crystal, space group, system, theory, result
AsSe2, "C2/m, no. 12", "(001) facet, Se termination above Se and As", r2SCAN+rVV10, cleavage energy 21.7 meV Å⁻²; isotropic surface stress f (tensile positive) 0.0 N/m
CaBi2F12, P-1, "(001) surface, ending in F over F and BiF", r2SCAN+rVV10, cleavage energy 19.5 meV Å⁻²; isotropic surface stress f (tensile positive) 0.0 N/m
SrCl2·2H2O, "C2/c, no. 15", "(100) facet, H termination above Cl", r2SCAN+rVV10, cleavage energy 39.0 meV Å⁻²; energy of occupied surface states above the valence band maximum 0.12 eV; depth of empty surface states below the conduction band minimum 0.35 eV; isotropic surface stress f (tensile positive) 0.4 N/m
zirconium pentatelluride, "Cmcm, no. 63", "(010) facet, 2 Te termination above Te", r2SCAN+rVV10, cleavage energy 17.3 meV Å⁻²; isotropic surface stress f (tensile positive) -0.1 N/m
diyttrium carbide electride, -, "(0001) facet, Y termination above C", r2SCAN+rVV10, cleavage energy 122.8 meV Å⁻²; isotropic surface stress f (tensile positive) 0.3 N/m
C6H8ClCuN2, "C2/c, no. 15", "(100) facet, 2 H termination above H", r2SCAN+rVV10, cleavage energy 16.5 meV Å⁻²; isotropic surface stress f (tensile positive) 0.1 N/m
MnPtS4, "C2/m, no. 12", "(100) facet, 2 S termination above MnPt", r2SCAN+rVV10, cleavage energy 21.9 meV Å⁻²; isotropic surface stress f (tensile positive) 0.3 N/m
C2H7GdO8S, "P-1, no. 2", "(001) facet, H termination above H", r2SCAN+rVV10, cleavage energy 32.1 meV Å⁻²; energy of occupied surface states above the valence band maximum 0.12 eV; isotropic surface stress f (tensile positive) 0.3 N/m
Sn2Se3S, P-1, "(100) surface, ending in 3 Se over S", r2SCAN+rVV10, cleavage energy 16.6 meV Å⁻²; isotropic surface stress f (tensile positive) 0.1 N/m
C5H10CuO6, P21, "(001) surface, ending in O over 2 H", r2SCAN+rVV10, cleavage energy 21.6 meV Å⁻²; isotropic surface stress f (tensile positive) 0.3 N/m
silver(II) triflate, "P-1, no. 2", "(001) facet, 2 F termination above F", r2SCAN+rVV10, cleavage energy 10.0 meV Å⁻²; isotropic surface stress f (tensile positive) 0.0 N/m
HfMo2O8, P-3m1, "(0001) surface, ending in O over Mo", r2SCAN+rVV10, cleavage energy 31.5 meV Å⁻²; isotropic surface stress f (tensile positive) 0.1 N/m
orthorhombic lead(II) oxide, -, "(100) facet, Pb termination above O", r2SCAN+rVV10, cleavage energy 24.2 meV Å⁻²; isotropic surface stress f (tensile positive) 0.0 N/m
CaN2Sn2, "R-3m, no. 166", "(0001) facet, Sn termination above N", r2SCAN+rVV10, cleavage energy 20.6 meV Å⁻²; isotropic surface stress f (tensile positive) 0.2 N/m
RhBi3, Pnma, "(001) surface, ending in Bi over Bi and Bi", r2SCAN+rVV10, cleavage energy 49.1 meV Å⁻²; isotropic surface stress f (tensile positive) 0.5 N/m
Bi6SiTe10, "R-3m, no. 166", "(0001) facet, Te termination above Bi, Te, Bi, Te, Te, Bi, Te and Si", r2SCAN+rVV10, cleavage energy 19.6 meV Å⁻²; isotropic surface stress f (tensile positive) 0.2 N/m
GdH2NO5, "P2_1, no. 4", "(001) facet, O (out of NO2) termination above NO (out of NO2) and O", r2SCAN+rVV10, cleavage energy 52.5 meV Å⁻²; energy of occupied surface states above the valence band maximum 0.40 eV; isotropic surface stress f (tensile positive) 0.3 N/m
Mg2Al2Se5, P-3m1, "(0001) surface, ending in Se over Al", r2SCAN+rVV10, cleavage energy 15.0 meV Å⁻²; isotropic surface stress f (tensile positive) 0.1 N/m
CuC2S2O6F6, P-1, "(001) surface, ending in 2 F over F", r2SCAN+rVV10, cleavage energy 11.0 meV Å⁻²; isotropic surface stress f (tensile positive) 0.0 N/m
Nb5Se2, "I4/mmm, no. 139", "(001) facet, Se termination above Nb", r2SCAN+rVV10, cleavage energy 33.9 meV Å⁻²; isotropic surface stress f (tensile positive) 0.3 N/m
Sn3Te4, "R-3m, no. 166", "(0001) facet, Te termination above Sn", r2SCAN+rVV10, cleavage energy 21.6 meV Å⁻²; isotropic surface stress f (tensile positive) 0.1 N/m
trigonal antimony triiodide, -, "(0001) facet, 3 I termination above 2 Sb", r2SCAN+rVV10, cleavage energy 13.5 meV Å⁻²; isotropic surface stress f (tensile positive) 0.0 N/m
F18P2SrXe3, "C2/m, no. 12", "(001) facet, F termination above F (out of Xe2F), F2P, F, F, 2 F, 2 Xe (out of Xe2F), 2 F, Sr and 2 F", r2SCAN+rVV10, cleavage energy 30.6 meV Å⁻²; energy of occupied surface states above the valence band maximum 0.73 eV; isotropic surface stress f (tensile positive) 0.2 N/m
Se4TiZr, "P2/m, no. 10", "(001) facet, 2 Se termination above ZrTi", r2SCAN+rVV10, cleavage energy 21.8 meV Å⁻²; isotropic surface stress f (tensile positive) 0.0 N/m